We ran SevenNet-0 (machine-learned potential) on Ca2BiSbO6 (space group No. 146) and found that its bulk modulus is 110 GPa.

When NbV2C2 (space group R-3m) is calculated with PBEsol, the bulk modulus is 247 GPa.

We ran PET-OMAD-S (machine-learned potential) on InGa4N3As2 (space group R3m) and found that its bulk modulus is 101 GPa.

We ran SevenNet-l3i5 (machine-learned potential) on Mn3HgTe4 (space group Pm) (remark: not the ground state) and found that its bulk modulus is 34 GPa.

We ran PET-MAD-S 1.6 (machine-learned potential) on K2MgGeS4 (space group No. 121) and found that its bulk modulus is 29 GPa.

When BeMg4Se5 (space group No. 82) is calculated with MACE-MPA-0 (machine-learned potential), the bulk modulus is 53 GPa.

When AuSbAs (space group No. 156) is calculated with PBEsol, the bulk modulus is 95 GPa.

When IrPdAl4 (space group C2/m) is calculated with MACE-MPA-0 (machine-learned potential), the bulk modulus is 168 GPa.

We ran rev-vdW-DF2 on Ca6SnSe2S6 (space group No. 225) and found that its bulk modulus is 49 GPa.

When Ti3HfCN3 (space group No. 107) is calculated with PBEsol, the bulk modulus is 282 GPa.

When NbNi2Al (space group P4/mmm) is calculated with PBEsol, the bulk modulus is 194 GPa.

When Tl3SbSe3 (space group No. 160) is calculated with PET-OMAD-S (machine-learned potential), the bulk modulus is 23 GPa.

We ran PBEsol on LaRh2Zn3 (space group No. 191) and found that its bulk modulus is 123 GPa.

When SrPt3Zn2 (space group P6/mmm) is calculated with PBEsol, the bulk modulus is 140 GPa.

We ran SevenNet-0 (machine-learned potential) on Ni4Cu3 (space group No. 146) and found that its bulk modulus is 186 GPa.

We ran SevenNet-0 (machine-learned potential) on Pt2Zn2Sn (space group No. 164) and found that its bulk modulus is 119 GPa.